{"compound": "CaV4O6", "space_group": "P21/m", "method": "r2SCAN+U", "net magnetic moment μ [μB/atom]": 0.00}
{"compound": "NaPbPd", "space_group": "Fmmm, #69", "method": "DFT (r2SCAN)", "σ_abs/V for a small spherical nanoparticle in water at λ = 400–700 nm [μm²/μm³]": 21, "σ_abs/V for a small spherical nanoparticle in water at λ = 700–1350 nm [μm²/μm³]": 6.1}
{"compound": "F6GaInSr", "space_group": "P312, #149", "method": "DFT (r2SCAN)", "band gap pressure coefficient [meV/GPa]": -284, "calculated volumetric deformation potential of the energy gap [eV]": 5.99, "calculated derivative of the smallest direct gap with respect to ln V [eV]": 5.68, "bulk modulus (K) [GPa]": 21.1}
{"compound": "AuGeS3Y", "space_group": "Cmcm, #63", "method": "DFT (r2SCAN)", "formation enthalpy [eV atom⁻¹]": -1.03}
{"compound": "NiAlAtO6", "space_group": "P42nm", "method": "hybrid DFT (HSE06)", "calculated direct band gap [eV]": 1.07, "calculated band gap with SOC [eV]": 1.07}
{"compound": "IrScY", "space_group": "C2/m, #12", "method": "DFT (r2SCAN)", "imaginary part of the interband dielectric function at 3 eV": 13, "imaginary part of the interband dielectric function at 5 eV": 9.5}
{"compound": "Ga3InSr3", "space_group": "C2/m, #12", "method": "DFT (r2SCAN)", "V/N [Å^3/atom]": 29.1}
{"compound": "As2CrHf6", "space_group": "P-62m, #189", "method": "DFT (r2SCAN)", "number of electrons in occupied 5d states per Hf atom": 3.1, "occupied Hf 5d band center relative to the Fermi level [eV]": -2.00, "number of electrons in occupied 3d states per Cr atom": 5.1, "occupied Cr 3d band center relative to the Fermi level [eV]": -1.90, "number of electrons in occupied 4s states per As atom": 1.5, "occupied As 4s band center relative to the Fermi level [eV]": -12.03}